Calculated properties

Within DFT-PBE, the (11-20) surface of CoAuSi4 in R-3m (5.9 Å film) is found to have a surface energy of 1.1 J/m².